First-principles data

With HSE, we obtain for SnSiO4 in Cmmm (+1.5% biaxial strain in the (010) plane) a calculated lowest direct band-gap energy E_dir of 3.286 eV. With SCAN, we obtain for CuAlCr₄S₈ (copper aluminum chromium sulfide) in F-43m, No. 216 a calculated band gap of 0.58 eV. With r²SCAN, we obtain for a sheet of TlF (remark: doubtful) a harmonic mean of the directional hole effective masses of 1.147 m0. Calculations on Fe₂AlO₄ spinel in Fd-3m, No. 227 ((111) in-plane biaxial strain of -1.5%) with GGA-PBEsol yield a calculated band gap of 0.00 eV.